[rev-vdW-DF2] CHCC on Mo(111): shortest C–Mo bond length between adsorbate and surface = 2.13 Å, r(C–C) within the adsorbate = 1.39 Å, C-H bond length of the adsorbed species = 1.09 Å